Computed values

CeC3O6H3 [R3m], +2% biaxial strain in the (0001) plane by GGA-PBEsol → out-of-plane strain ε_⊥ for the (0001) orientation -1.715 %